First-principles data

With r²SCAN+rVV10, we obtain for O<sub>8</sub>SeTe<sub>3</sub>(1 0 0) surface in P-1 (O termination above O, half a plane of Te and SeO) an E<sub>surf</sub> of 0.56 J/m2.

With HSE06 hybrid DFT, we obtain for the (10-10) surface of CaAl12O19 in P63/mmc (ending in Ca (out of CaAl6O2) over O, half a plane of O, Al6O2 (out of CaAl6O2) and 2 O, from the bulk band edges) an ionization potential (IP) of 7.42 eV.

Calculations on V<sub>Sb</sub> in SbScSe<sub>3</sub> in R3m (at the defect's most favorable μ limit) with r²SCAN+rVV10 with HSE06 band edges (remark: further charges may be stable) yield a defect formation energy at the valence band maximum (q = 0) of 0.05 eV, a defect formation energy at the valence band maximum (q = -1) of 0.06 eV, a defect formation energy at the valence band maximum (q = -2) of 0.10 eV and a defect formation energy at the valence band maximum (q = -3) of 0.19 eV.

With r2SCAN meta-GGA, we obtain for the (10-10) surface of ErIrSn in P-62m (ending in Er over Ir) an outward shift δz of outer Er atoms with respect to mid-slab of -0.20 Å.